According to ωB97M-V/SMD//B3LYP-D4, the aqueous reaction H13FSi9 (SMILES F[Si]12[SiH2][SiH]3[SiH2][SiH]([SiH2][SiH]1[SiH2]3)[SiH2]2) + H2O → H15FOSi9 (SMILES O[Si]1(F)[SiH2][SiH]2[SiH2][SiH2][SiH2][SiH]([SiH2]2)[SiH2]1) (1 M undissociated species in pure water, implicit solvent only) (remark: checked against only a few measurements) has a reaction Gibbs energy ΔrG at 25 °C of -76.3 kJ/mol and an electronic energy of reaction of -99.4 kJ/mol.

According to DLPNO-CCSD(T)/CBS//B3LYP-D4 plus ωB97M-V/SMD solvation, the reaction HCl + Si(OH)3(OSiF3) → SiF3Cl + Si(OH)4 in aqueous solution (1 M undissociated species in pure water, implicit solvent only) (remark: checked against only a few measurements) has a reaction Gibbs energy ΔrG at 25 °C of 33.9 kJ/mol.

At the r²SCAN-D4/SMD//B3LYP-D4 level, the reaction Si(NH2)3(NHSiH3) + H2O → SiH3(NH2) + Si(OH)(NH2)3 in aqueous solution (1 M undissociated species in pure water, implicit solvent only) (remark: checked against only a few measurements) shows a reaction Gibbs energy ΔrG at 25 °C of -42.0 kJ/mol.

According to PBE0-D3(BJ)/SMD//B3LYP-D4, the aqueous reaction H3PO4 + H10N6OSi4 (SMILES O[Si]12N[SiH]3N[SiH](N[SiH](N3)N1)N2) → H13N6O5PSi4 (SMILES N[SiH]1N[SiH]2N[SiH](N1)N[Si](O)(OP(=O)(O)O)N2) (undissociated molecules at 1 mol/L in pure water, no explicit solvent) (remark: checked against only a few measurements) has a reaction Gibbs energy ΔrG at 25 °C of -139.3 kJ/mol.

According to r²SCAN-D4/SMD//B3LYP-D4, the reaction Si(OH)3(NHCH3) + H3PO4 → CH3(NH2) + Si(OH)3(OP(O)(OH)2) in water (1 M undissociated species in pure water, implicit solvent only) (remark: checked against only a few measurements) has a reaction Gibbs energy ΔrG at 25 °C of -46.0 kJ/mol.

At the LC-ωPBE-D3(BJ)/SMD//B3LYP-D4 level, the reaction HF + Ge(OH)(GeH3)(SiH3)2 → GeF(OH)(GeH3)(SiH3) + SiH4 in aqueous solution (1 M undissociated species in pure water, implicit solvent only) (remark: checked against only a few measurements; the continuum hydrates HF too weakly) shows a reaction Gibbs energy ΔrG at 25 °C of -49.4 kJ/mol.

At the PBE0-D3(BJ)/SMD//B3LYP-D4 level, the aqueous exchange reaction with reactants H2SO4 + Zr(OH)3(OZr(OH)3) and products Zr(OH)3(OS(O)2(OH)) + Zr(OH)4 (1 M undissociated species in pure water, implicit solvent only) (remark: checked against only a few measurements) shows a reaction Gibbs energy ΔrG at 25 °C of -32.2 kJ/mol.

At the ωB97M-V/C-PCM//B3LYP-D4 level, HCl + Si(OH)3(OSi(OH)3) → SiCl(OH)3 + Si(OH)4 (in water) (1 M undissociated species in pure water, implicit solvent only) (remark: checked against only a few measurements) shows a reaction Gibbs energy ΔrG at 25 °C of 16.2 kJ/mol.

At the ωB97M-V/C-PCM//B3LYP-D4 level, the aqueous reaction HF + Si(OH)(OSiH3)2(NHSiH3) → SiH3(NH2) + SiF(OH)(OSiH3)2 (undissociated molecules at 1 mol/L in pure water, no explicit solvent) (remark: checked against only a few measurements) shows a reaction Gibbs energy ΔrG at 25 °C of -69.2 kJ/mol.

At the LC-ωPBE-D3(BJ)/SMD//B3LYP-D4 level, the aqueous reaction CH3C(O)OOH + H13FSi9 (SMILES F[Si]12[SiH2][SiH]3[SiH2][SiH]([SiH2][SiH]1[SiH2]3)[SiH2]2) → CH3COOH + H13FOSi9 (SMILES F[Si]12O[SiH2][SiH]3[SiH2][SiH]([SiH2][SiH]1[SiH2]3)[SiH2]2) (1 M undissociated species in pure water, implicit solvent only) (remark: checked against only a few measurements) shows a reaction Gibbs energy ΔrG at 25 °C of -503.0 kJ/mol.

At the LC-ωPBE-D3(BJ)/SMD//B3LYP-D4 level, the aqueous reaction HF + In(OH)2(NHIn(OH)2(H2O))(H2O) → In(OH)2(NH2)(H2O) + InF(OH)2(H2O) (undissociated molecules at 1 mol/L in pure water, no explicit solvent) (remark: checked against only a few measurements; the continuum hydrates HF too weakly) shows a reaction Gibbs energy ΔrG at 25 °C of -49.3 kJ/mol.

At the DLPNO-CCSD(T)/CBS//B3LYP-D4 plus ωB97M-V/SMD solvation level, the reaction H2O2 + SiH(OH)(AsH2)(SiH3) → H2O + Si(OH)2(AsH2)(SiH3) in aqueous solution (1 M undissociated species in pure water, implicit solvent only) (remark: checked against only a few measurements) shows a reaction Gibbs energy ΔrG at 25 °C of -446.7 kJ/mol.

At the DLPNO-CCSD(T)/CBS//B3LYP-D4 plus ωB97M-V/SMD solvation level, the aqueous reaction HF + SiF3(CH(SiH3)2) → SiF4 + SiH3(CH2SiH3) (undissociated molecules at 1 mol/L in pure water, no explicit solvent) (remark: checked against only a few measurements; the continuum hydrates HF too weakly) shows a reaction Gibbs energy ΔrG at 25 °C of -99.7 kJ/mol.

At the PBE0-D3(BJ)/SMD//B3LYP-D4 level, the reaction SiF(CH3)2(OSiH3) + H2O → SiF(OH)(CH3)2 + SiH3(OH) in aqueous solution (1 M undissociated species in pure water, implicit solvent only) (remark: checked against only a few measurements) shows a reaction Gibbs energy ΔrG at 25 °C of 5.9 kJ/mol.

According to r²SCAN-D4/SMD//B3LYP-D4, HF + Si(OH)3(N(SiH3)2) → SiF(OH)3 + SiH3(NHSiH3) (in water) (1 M undissociated species in pure water, implicit solvent only) (remark: checked against only a few measurements; the continuum hydrates HF too weakly) has a reaction Gibbs energy ΔrG at 25 °C of -79.3 kJ/mol.

According to DLPNO-CCSD(T)/CBS//B3LYP-D4 plus ωB97M-V/SMD solvation, the reaction HCl + SiH(OSiH3)3 → H2 + SiCl(OSiH3)3 in aqueous solution (1 M undissociated species in pure water, implicit solvent only) (remark: checked against only a few measurements) has a reaction Gibbs energy ΔrG at 25 °C of -75.6 kJ/mol.

At the r²SCAN-D4/SMD//B3LYP-D4 level, the reaction H2O2 + SnH3(SiH3) → H2O + SnH3(OSiH3) in aqueous solution (1 M undissociated species in pure water, implicit solvent only) (remark: checked against only a few measurements) shows a reaction Gibbs energy ΔrG at 25 °C of -412.9 kJ/mol.

According to LC-ωPBE-D3(BJ)/SMD//B3LYP-D4, the aqueous reaction HF + H3FO6Si4 (SMILES F[Si]12O[SiH]3O[SiH](O[SiH](O3)O1)O2) → H4F2O6Si4 (SMILES O[SiH]1O[SiH]2O[SiH](O1)O[Si](F)(F)O2) (1 M undissociated species in pure water, implicit solvent only) (remark: checked against only a few measurements; the continuum hydrates HF too weakly) has a reaction Gibbs energy ΔrG at 25 °C of -77.5 kJ/mol.

At the LC-ωPBE-D3(BJ)/SMD//B3LYP-D4 level, the reaction SiF2(SiH3)2 + H2O2 → SiF2(OOH)(SiH3) + SiH4 in aqueous solution (1 M undissociated species in pure water, implicit solvent only) (remark: checked against only a few measurements) shows a reaction Gibbs energy ΔrG at 25 °C of -83.1 kJ/mol.

At the PBE0-D3(BJ)/SMD//B3LYP-D4 level, the reaction CH3C(O)OOH + SiHF(GeH3)2 → CH3COOH + SiHF(GeH3)(OGeH3) in aqueous solution (1 M undissociated species in pure water, implicit solvent only) (remark: checked against only a few measurements) shows a reaction Gibbs energy ΔrG at 25 °C of -436.1 kJ/mol.

According to PBE0-D3(BJ)/SMD//B3LYP-D4, the solution-phase reaction H3PO4 + InCl2(AsH2)(H2O) → P(O)(OH)2(OInCl2(H2O)) + AsH3 (solvent: water) (1 M undissociated species in pure water, implicit solvent only) (remark: checked against only a few measurements) has a reaction Gibbs energy ΔrG at 25 °C of 19.6 kJ/mol.

At the LC-ωPBE-D3(BJ)/SMD//B3LYP-D4 level, the aqueous reaction NH3 + SiH2(SiH3)2 → SiH2(NH2)(SiH3) + SiH4 (undissociated molecules at 1 mol/L in pure water, no explicit solvent) (remark: checked against only a few measurements) shows a reaction Gibbs energy ΔrG at 25 °C of -22.4 kJ/mol.

According to r²SCAN-D4/SMD//B3LYP-D4, the reaction H2O + SnH3(SiH3) → SiH3(OH) + SnH4 in aqueous solution (1 M undissociated species in pure water, implicit solvent only) (remark: checked against only a few measurements) has a reaction Gibbs energy ΔrG at 25 °C of -54.1 kJ/mol.

According to PBE0-D3(BJ)/SMD//B3LYP-D4, the reaction SiH(OH)(CH3)(SiH3) + HF → SiF(OH)(CH3)(SiH3) + H2 in aqueous solution (1 M undissociated species in pure water, implicit solvent only) (remark: checked against only a few measurements; the continuum hydrates HF too weakly) has a reaction Gibbs energy ΔrG at 25 °C of -111.9 kJ/mol.

At the PBE0-D3(BJ)/SMD//B3LYP-D4 level, the aqueous reaction H2O2 + H14Si9 (SMILES [SiH2]1[SiH]2[SiH2][SiH]3[SiH2][SiH]1[SiH2][SiH]3[SiH2]2) → H2O + H14OSi9 (SMILES O[Si]12[SiH2][SiH]3[SiH2][SiH]([SiH2][SiH]1[SiH2]3)[SiH2]2) (undissociated molecules at 1 mol/L in pure water, no explicit solvent) (remark: checked against only a few measurements) shows a reaction Gibbs energy ΔrG at 25 °C of -389.0 kJ/mol.

At the DLPNO-CCSD(T)/CBS//B3LYP-D4 plus ωB97M-V/SMD solvation level, the reaction Si(NH2)3(NHSiH3) + H3PO4 → SiH3(NH2) + Si(NH2)3(OP(O)(OH)2) in water (1 M undissociated species in pure water, implicit solvent only) (remark: checked against only a few measurements) shows a reaction Gibbs energy ΔrG at 25 °C of -73.0 kJ/mol.

According to LC-ωPBE-D3(BJ)/SMD//B3LYP-D4, the reaction H2O2 + GeHF(SiH3)2 → H2O + GeHF(SiH3)(OSiH3) in aqueous solution (1 M undissociated species in pure water, implicit solvent only) (remark: checked against only a few measurements) has a reaction Gibbs energy ΔrG at 25 °C of -437.9 kJ/mol.

At the PBE0-D3(BJ)/SMD//B3LYP-D4 level, the aqueous reaction CH3C(O)OOH + H15FSi10 (SMILES F[Si]12[SiH2][SiH]3[SiH2][SiH]([SiH2][SiH]([SiH2]3)[SiH2]1)[SiH2]2) → CH3COOH + H15FOSi10 (SMILES F[Si]12O[SiH2][SiH]3[SiH2][SiH]([SiH2][SiH]([SiH2]3)[SiH2]1)[SiH2]2) (1 M undissociated species in pure water, implicit solvent only) (remark: checked against only a few measurements) shows a reaction Gibbs energy ΔrG at 25 °C of -474.5 kJ/mol.

According to ωB97M-V/SMD//B3LYP-D4, the aqueous reaction HCl + GeF(OH)2(OSiH3) → SiH3(OH) + GeFCl(OH)2 (undissociated molecules at 1 mol/L in pure water, no explicit solvent) (remark: checked against only a few measurements) has a reaction Gibbs energy ΔrG at 25 °C of -24.6 kJ/mol and an electronic energy of reaction of -26.6 kJ/mol.

At the ωB97M-V/C-PCM//B3LYP-D4 level, the aqueous reaction H2O2 + GeH2(OH)(SiH3) → H2O + GeH(OH)2(SiH3) (undissociated molecules at 1 mol/L in pure water, no explicit solvent) (remark: checked against only a few measurements) shows a reaction Gibbs energy ΔrG at 25 °C of -369.8 kJ/mol.

At the ωB97M-V/SMD//B3LYP-D4 level, the reaction H2O + SiF(OH)3 → HF + Si(OH)4 in aqueous solution (1 M undissociated species in pure water, implicit solvent only) (remark: checked against only a few measurements; the continuum hydrates HF too weakly) shows a reaction Gibbs energy ΔrG at 25 °C of 34.2 kJ/mol and an electronic energy of reaction of 40.0 kJ/mol.

At the ωB97M-V/SMD//B3LYP-D4 level, the aqueous reaction HF + Si(OH)3(CH(SiH3)2) → SiF(OH)3 + SiH3(CH2SiH3) (undissociated molecules at 1 mol/L in pure water, no explicit solvent) (remark: checked against only a few measurements; the continuum hydrates HF too weakly) shows a reaction Gibbs energy ΔrG at 25 °C of -125.9 kJ/mol and an electronic energy of reaction of -115.1 kJ/mol.